Ca5Zn2O7 (No. 12) | DFT (PBEsol) | mean distance from the Ca site to its 6 nearest neighbours: 2.348 Å